Computed values

* amorphous InGaZnO4 (cooled at 3 K/ps), O atom (bonded to 1 Ga and 2 Zn at 1.86 to 1.90 Å), defect-free, quenched sample 4: HSE06 on r2SCAN geometries (remark: such values missed their lab check; a learned potential made the glass) quadrupole coupling C_Q of ¹⁷O 4.16 MHz